the Σ83 (735)[11-2] symmetric tilt grain boundary in rock-salt TiN / r2SCAN / shortest N-N distance: 2.37 Å / shortest N-Ti distance: 1.94 Å / shortest Ti-Ti distance: 2.63 Å